{"formula": "NaTeF6", "sg": "P312", "xc": "r2SCAN", "m* of holes parallel to the (001) plane [m_e]": 7.0, "hole mass parallel to the c-axis [m_e]": 10}
{"formula": "SnHPO3", "sg": "Cc", "xc": "r2SCAN+rVV10", "Sn RMS displacement per axis at 0 K [Å]": 0.042, "H RMS displacement per axis at 0 K [Å]": 0.132, "P RMS displacement per axis at 0 K [Å]": 0.046, "O RMS displacement per axis at 0 K [Å]": 0.064}
{"formula": "Fm-3m Ag(111) on P63/mmc K3Bi(0001)", "xc": "r2SCAN+rVV10 with HSE06 band edges", "remark": "this method failed a lab check: a barrier's change between two metals on one substrate", "Φ_Bn [eV]": -0.37, "Φ_Bp [eV]": 0.43}
{"formula": "MgCo2IrC", "sg": "P4/mmm", "xc": "r2SCAN", "electric field gradient V_zz at Ir [×10²¹ V/m²]": -22.3, "(V_xx − V_yy)/V_zz at the Ir site": 0.00, "Ir NQCC (absolute value) [MHz]": 439, "highest Ir NQR frequency [MHz]": 220}
{"formula": "Cu2ZnSnSe2S2", "sg": "Fmm2", "xc": "GW (G₀W₀@HSE06)", "theoretical energy gap [eV]": 1.1}
{"formula": "sulvanite-type Cu3VTe4", "case": "conduction electrons", "xc": "HSE06 with spin–orbit coupling", "highest power factor normalised by the relaxation time at room temperature [×10¹⁰ W/(m K² s)]": 16, "highest power factor normalised by the relaxation time at 600 K [×10¹⁰ W/(m K² s)]": 35, "highest power factor normalised by the relaxation time at 900 K [×10¹⁰ W/(m K² s)]": 47}
{"formula": "LaAl(BO3)2", "sg": "R-3", "case": "conduction electrons", "xc": "HSE06 with spin–orbit coupling", "highest power factor normalised by the relaxation time at room temperature [×10¹⁰ W/(m K² s)]": 27, "highest power factor normalised by the relaxation time at 900 K [×10¹⁰ W/(m K² s)]": 46}
{"formula": "Ba2AgZnN", "sg": "P21/m", "xc": "r2SCAN+rVV10", "A^U": 1.1}
{"formula": "RhTi2Te4", "sg": "C2/m", "xc": "r2SCAN", "asymptotic Curie temperature [K]": 14}
{"formula": "Ba3AlF9", "sg": "Pnma", "case": "titanium atom occupying an aluminum lattice site, under the most favorable growth conditions for the defect", "xc": "r2SCAN with HSE06 band edges", "formation energy in the +1 charge state with the Fermi level at the valence band maximum [eV]": -4.85, "formation energy in the 0 charge state with the Fermi level at the valence band maximum [eV]": 0.09, "formation energy in the -1 charge state with the Fermi level at the valence band maximum [eV]": 7.02, "formation energy in the -2 charge state with the Fermi level at the valence band maximum [eV]": 15.03, "formation energy in the -3 charge state with the Fermi level at the valence band maximum [eV]": 23.52}
{"formula": "FeCo3Pt", "sg": "P21/m", "xc": "r2SCAN with spin–orbit coupling", "magnetic anisotropy energy density [MJ/m³]": 2.73, "magnetic anisotropy ΔE [meV per magnetic atom]": 0.26, "anisotropy field [T]": 4.0, "magnetic hardness parameter": 1.08, "theoretical maximum energy product [kJ/m³]": 587}
{"formula": "Y4Al", "sg": "I4/m", "xc": "r2SCAN", "(V_xx − V_yy)/V_zz at the Al site": 0.00}